According to vdW-DF3-opt1, the (100) SrMg6La5 surface (Immm) (8.3 Å thick film) has a density of states within about 0.2 eV of the Fermi level of 1.165 states/eV per atom.
At the r2SCAN meta-GGA level, a Co dopant on an Ir site in IrSn (P-3m1) (substituted fraction x = 1/18) shows a substitution energy of 0.89 eV.
At the r2SCAN meta-GGA level, the neutral Hf vacancy (next to 2 Al and 8 Ge) in Hf4AlGe7 (C2) (relative to the pure elements, supercell of 48 atoms) shows a defect formation energy of 2.73 eV.
According to r2SCAN meta-GGA, an In dopant on a Zn site in perovskite zinc metagermanate (Pnma) (substituted fraction x = 1/8) (remark: doubtful) has a substitution energy of 1.46 eV.
According to r2SCAN meta-GGA, HfRh2Co (P4/mmm) has a density of states within about 0.4 eV of the Fermi level of 0.621 states/eV per atom, a spin polarisation near the Fermi level of -41.49 % and a largest spin moment on one atom of 2.096 μB.
At the HSEsol level, the (100) Cs3H2F surface (I4/mmm) (6.5 Å thick film) (remark: doubtful: it includes the strain energy of another functional's geometry) shows a surface energy of 0.25 J/m².
At the r2SCAN meta-GGA level, the (100) surface of BaAg2GeS4 (I222) (10.0 Å film) (remark: doubtful: a label or description may not fit the structure that was computed) shows a surface energy of 0.39 J/m².
According to r²SCAN+D4, the (100) LiSrBi surface (Pnma) (16.2 Å thick film) (remark: doubtful: the cells may differ in a second way, such as a distortion that only some of them made, so their differences needn't come from the stated change) has a calculated smallest direct gap of 0.789 eV.